Simulation summary

crystal	symmetry	functional	remark	heat of formation [eV/atom]	experimental value
B₃Nb	R3̄m	DFT-r2SCAN	-	-0.4	-
Ga3AlAsSb3	Pmm2	AM05	-	-0.2	-
AlB2-type B₂Cr	-	DFT-HSE06	-	-0.3	formation enthalpy = -125.5 kJ/mol (hexagonal, 298 K)
Ag₄SeTe	P4mm	MACE-MPA-0+D3(BJ) (machine-learned potential)	-	0.0	-
CHf₂N₅Ti₄	P3m1	DFT-PBEsol	-	-1.7	-
AlGaSb₂	R3m	DFT-PBEsol	-	-0.1	-
Br₂CaClK	Cmcm	TM	-	-2.3	-
LiSSeTl	I2₁2₁2₁	BLYP	-	-0.7	-
InRhRuTi	F4̄3m	DFT-r2SCAN	-	-0.7	-
Ag₅Al₄La₂Pt	Cmmm	DFT-HSE06	-	-0.5	-
CaNi4S6O2	R-3m	DFT-HSE06	doubtful	-0.6	-
Fe₂IrZn	P4/mmm	DFT-PBEsol	-	0.0	-
CdAl4Sb4S	R3m	DFT-PBEsol	-	-0.2	-
AlIn₄P₄Sb	Imm2	DFT (LDA)	-	-0.2	-
C₃NNb₄	Cmmm	DFT (LDA)	-	-0.9	-
S₈Sn₃Ti	R3̄m	DFT-PBEsol	-	-0.6	-